Simulation summary

With HSE06 (partly with r²SCAN force constants) + T-matrix and Boltzmann transport, we obtain for a Sc atom occupying a Ga lattice site in ZnInGaO4 (indium gallium zinc oxide) (space group R3m) (ordered model, neutral, 1e20 defects/cm³, 300 K, relaxation-time approximation) (remark: the same calculation in r2SCAN missed its lab check; the real, disordered material conducts heat much less well) a cutoff phonon mean free path for 50% accumulation of κ_lat of 150 nm.